Simulation summary

crystal, space group, system, functional, remark, result, experiment
tetragonal Cr₃V, "P4/mmm, #123", "neutral vanadium vacancy, supercell size: 32 atoms, chemical potential limit: V-rich", r2SCAN-L, doubtful: it includes the strain energy of another functional's geometry, defect formation energy 3.9 eV, -
LaScSe2, -, "(11-20) film, about 12 Å thick (on the ordered crystal's own axes)", HSE06, -, "near-Fermi-level density of states (DOS, window half-width ≈ 0.2 eV) 0.390 states/eV per atom", -
monoclinic MnLi₂TeO₆ (100) surface, "C2, #5", film 4.7 angstroms in thickness, HSE06, -, ionization potential (IP) 7.0 eV, -
Ru2Co, P-6m2, "(11-20) surface, 6.6 Å film", BLYP, doubtful: it includes the strain energy of another functional's geometry, surface energy per unit area 2.3 J m⁻², -
Ba4SrIn6, P-6m2, "neutral N interstitial, 33-atom cell", PBEsol, -, "near-Fermi-level density of states (DOS, window half-width ≈ 0.4 eV) 0.650 states/eV per atom", -
CuNiO2, C2/m, "(100) surface, 9.7 Å film", HSE06, doubtful, calculated band-gap energy 2.7 eV, "CuNiO2 (phase not stated): band gap 2.4 eV (sol-gel film, grain size 115 nm)"
tetragonal CrLaCl₅F, "I4mm, #107", -, r²SCAN, -, average volume per atom 30 Å³ per atom, -
orthorhombic Cu₂GeS₂Se (010) surface, "Imm2, #44", film 22.4 angstroms in thickness, PBEsol, -, calculated band-gap energy 0.0 eV, -
tetragonal Bi₂CuO₄ (bismuth cuprate), "I4/mmm, #139", -, PBEsol+DMFT, -, calculated band-gap energy 0.0 eV, Bi2CuO4 (P4/ncc): band gap 1.48 eV
Sc4HfTiO10, Cm, "neutral Sc vacancy (site 3 of 4), 48-atom cell, from the pure elements", r2SCAN+D3(BJ), -, defect formation energy 15.2 eV, -
tetragonal CuCo₃, "P4/mmm, #123", -, PBEsol, without LO-TO splitting, top zone-centre optical mode 269 1/cm, -
InPb2I5, Fmmm, -, r²SCAN, -, unit-cell parameter a 12.67 Å; cell length b 12.68 Å; c-axis lattice parameter 15.43 Å, -
tetragonal Mo₃Ta₃C₄ (110) surface, "P4mm, #99", film 6.6 angstroms in thickness, SG4, -, WF 3.9 eV, -
monoclinic Al₂Ag₂SSe₃, "C2, #5", -, r²SCAN, -, average bond length from Al to its 4 closest atoms 2.360 Å, -
trigonal Ga₂Pt₂SrBa (11-20) surface, "P-3m1, #164", film 6.5 angstroms in thickness, r²SCAN, -, "near-Fermi-level density of states (DOS, window half-width ≈ 0.2 eV) 0.499 states/eV per atom", -
orthorhombic Ga₂Zn₃Mg₃ (010) surface, "Cmcm, #63", film 10.2 angstroms in thickness, r²SCAN, -, average nearest-neighbor distance 2.607 Å; film thickness measured between the outermost atomic centers 8.026 Å; minimum nearest-neighbour distance 2.416 Å, -
monoclinic SnGe₅SSe₅, "Pm, #6", "neutral selenium vacancy (site 5 of 5), 24-atom supercell, referenced to the pure elements", PBEsol, -, defect formation energy 2.4 eV, -
Tm (thulium), -, "slab cut parallel to the (001) plane, roughly 8 Å in thickness, outermost Tm sites occupied by Zr", PBEsol+U, doubtful, WF 3.5 eV, -
monoclinic Ga₂SSeTe (010) surface, "Cm, #8", film 9.7 angstroms in thickness, PBEsol, -, surface energy per unit area 0.3 J m⁻², -
trigonal AgAu, "P-3m1, #164", "neutral silver vacancy, supercell size: 36 atoms", SOGGA, doubtful, "near-Fermi-level density of states (DOS, window half-width ≈ 0.4 eV) 0.342 states/eV per atom", -
tetragonal Ga₄P₃Sb (100) surface, "I-42m, #121", film 14.0 angstroms in thickness, HSE06, -, calculated minimum vertical band gap 0.674 eV, -
hexagonal RhSr₃N₃, "P6₃/m, #176", -, r2SCAN+SOC, -, average volume per atom 19 Å³ per atom, -
cubic K₂SCl₆, "Fm-3m, #225", -, TPSS, -, hole effective mass (harmonic mean over directions) 2.268 m_0, -
cubic Hg₃MgTe₄, "P-43m, #215", "silver dopant on a mercury site, 1 in every 12 substituted", HSE06, -, calculated widest band gap in the vicinity of the Fermi level 0.746 eV; calculated HOMO-LUMO gap 0.000 eV, -
Sn₂In₃Mg, -, "slab cut parallel to the (010) plane, slab thickness of about 14 Å, indexed in the ordered cell, Sn atoms nearest the surface replaced with Ge", TM, doubtful, "near-Fermi-level density of states (DOS, window half-width ≈ 0.2 eV) 0.447 states/eV per atom", -
orthorhombic Zn₂MgS₃ (010) surface, "Imm2, #44", film 11.6 angstroms in thickness, PBEsol, -, ionization potential (IP) 6.4 eV, -
tetragonal Ga₂AuPd₂, "P4/mbm, #127", -, PBEsol, -, C33 185.9 GPa; C44 56.72 GPa; VRH Poisson's ratio 0.386; vL (polycrystal) 4.192 km s⁻¹; polycrystalline transverse sound velocity 1.808 km s⁻¹; Debye temperature from elastic wave velocities 246.1 K, -
orthorhombic CoCrB, "Fmmm, #69", "neutral boron vacancy, 36-atom supercell, referenced to the pure elements", PBEsol, -, defect formation energy 1.9 eV, -
tetragonal Mo₈V (110) surface, "I4/mmm, #139", film 13.2 angstroms in thickness, PBEsol, -, WF 4.6 eV, -
orthorhombic LaMgNO, "Pca2₁, #29", -, HISS, -, calculated minimum vertical band gap 3.005 eV, -
orthorhombic GaIrS, "Pmn2₁, #31", "neutral antisite sulfur on the iridium sublattice, supercell size: 24 atoms", r²SCAN, doubtful: the result may have an error that comes from the set-up or the analysis, average displacement of first-nearest-neighbor atoms away from the defect site 0.103 Å, -
WTi2VC4, R-3m, "neutral C vacancy (next to 3 Ti and 3 V), 32-atom cell, from the pure elements", PET-MAD-S 1.6 (machine-learned potential), -, defect formation energy 0.5 eV, -